{"formula": "free-standing Hf0.5Zr0.5O2 slab (parent phase: polar orthorhombic Pca21, orientation: (100), cation layers: 6)", "case": "bare slab strained biaxially to -1.5%, with c as the polar axis and Hf planes alternating with Zr planes", "xc": "r²SCAN+rVV10", "remark": "not checked against measurements", "mean cation–O bond length for 2-coordinate O on the positively polarized surface [angstrom]": 2.01, "mean Bader charge qB of μ_2-O at the surface on the positive side of the polarization [e]": -1.27, "mean cation–O bond length for 3-coordinate O on the positively polarized surface [angstrom]": 2.06, "mean Bader charge qB of μ_3-O at the surface on the positive side of the polarization [e]": -1.30, "mean cation–O bond length for 4-coordinate O on the positively polarized surface [angstrom]": 2.21, "mean Bader charge qB of μ_4-O at the surface on the positive side of the polarization [e]": -1.34}
{"formula": "gas-phase dissociative ionization e⁻ + MeCH=NH → CH2CHNH⁺ (rearranged) + H + 2 e⁻", "case": "parent molecule: ethanimine", "xc": "r²SCAN-D4//ωB97X-D3(BJ)", "thermochemical reaction threshold ΔE(0 K) [eV]": 12.03}
{"formula": "amorphous Al2O3 with 7.2 OH/nm²", "case": "reaction PH3 → PH2* + H*, cell footprint 1.11 nm²", "xc": "optB88-vdW//r²SCAN+rVV10", "remark": "not checked against measurements; one patch of a glass that a learned potential made; the slab has a lower form", "reaction energy with the products still adsorbed and the surface annealed, referenced to the separated reactants [eV]": 1.20}
{"formula": "disilicon dinitride oxide", "case": "O primary knock-on atom (PKA), sinoite-type, a > b > c, coordinated by 2 Si, 200-atom cell, T = 0 K, initial velocity along [-0.25 0.08 -1], 75° from a bond vector toward a neighbor, aimed to miss the Si atom 4.8 Å ahead by 0.5 Å, one run at a recoil energy of 10.9 eV", "xc": "PBEsol on r²SCAN geometries", "remark": "not checked against measurements", "maximum potential energy along the trajectory relative to the perfect crystal [eV]": 8.42}
{"formula": "anatase TiO2 with 6 Sn for Ti in 8 formula units", "case": "one quasi-random cell, stress-free, space group C2/m", "xc": "GGA-PBEsol", "remark": "not checked against measurements", "softest optical mode frequency at Γ (24 atoms per cell, LO-TO splitting not included) [cm⁻¹]": 51, "max. optical phonon freq. at Γ (24-atom cell, no NAC) [cm⁻¹]": 760}
{"formula": "InAl7N8", "sg": "Cm", "case": "interstitial Ag, an ordered alloy", "xc": "r²SCAN", "Bader charge of the Ag atom in charge state +1 [e]": 0.13}
{"formula": "N adatom on Ni(111)", "xc": "transition-state theory on r²SCAN+rVV10 with RPBE's prefactor", "remark": "this method missed its lab check on barriers", "k_hop per path along the easiest direction (T = 25 °C) [s⁻¹]": 5700, "k_hop per path along the easiest direction (T = 100 °C) [s⁻¹]": 420000, "k_hop per path along the easiest direction (T = 250 °C) [s⁻¹]": 5.8e+07, "k_hop per path along the easiest direction (T = 400 °C) [s⁻¹]": 8.9e+08}
{"formula": "the gas-phase reaction AlH2(CH3) → AlH + CH4", "xc": "r²SCAN+rVV10//PBE0-D3(BJ)", "remark": "not checked against measurements", "298 K enthalpy of reaction [kJ/mol]": 130.7}